compound & symmetry & functional & mean free path of electrons at 300 K in r2SCAN [nm] \\
\hline
ScTiAl$_6$ & P4/mmm, #123 & phonons alone in r2SCAN, at 300 K & 15.0 \\
MgZn2-type BaMg$_2$ & - & phonons alone in r2SCAN, at 300 K & 4.7 \\